Computed values

Within SevenNet-l3i5 (machine-learned potential), trigonal LiBTe2 (space group P3m1) (remark: doubtful: the cell is unstable against strain in DFT) is found to have an elastic constant C11 of 34.05 GPa, an elastic constant C12 of 45.38 GPa, an elastic constant C13 of 13.31 GPa, an elastic constant C33 of 48.40 GPa and an elastic constant C44 of 10.43 GPa.
Within MACE-MPA-0+D3(BJ) (machine-learned potential), tetragonal K2SrH2Br2 (space group P4/mmm) is found to have an elastic constant C11 of 37.41 GPa, an elastic constant C12 of 6.60 GPa, an elastic constant C13 of -2.28 GPa, an elastic constant C33 of 6.07 GPa and an elastic constant C44 of -4.33 GPa.